Computed values

Nb(NtBu)(NEt2)3 adsorbed on α-cristobalite SiO2(101) with 4.9 single silanols per nm² (coverage 0.61 per nm², intact) was studied in r2SCAN+rVV10 (remark: at best metastable, as a reacted form is lower in r2SCAN+rVV10), where its O-H(surf)···N hydrogen bond length (shortest, H···N) equals 1.60 Å, its largest adsorption-induced change in Nb-N bond length equals 0.076 Å, its largest adsorption-induced change in C-N bond length equals 0.021 Å and its largest change in C-C bond length on adsorption equals -0.010 Å.